formula; space group; system; functional; remark; result
Zn₃Pd₂PtMg₃; P6̄2m; neutral Mg vacancy defect (Vac_Mg), 27-atom host supercell, chemical potentials taken from the elemental phases; DFT-PBEsol; doubtful; defect formation energy 1.4 eV
Ga₅N₃P₂; R3m; Eu dopant on a Ga site (Eu_Ga) (site 3 of 5), 1 out of 15; DFT-PBEsol; doubtful: the cell's symmetry or starting geometry may have kept it from a lower structure; "density of states N(E) averaged over approximately EF ± 0.4 eV 0.251 states/eV per atom; spin polarization ratio near the Fermi energy 61.45 %"
Nb₂RbCsN₄; F4̄3m; -; DFT (LDA); -; ΔEf -1.0 eV atom⁻¹
VNb₄C₅; -; (110) film, ~9 Å thick ({321} of the parent cubic lattice), outermost Nb replaced by Mo; DFT-PBEsol; -; WF 4.0 eV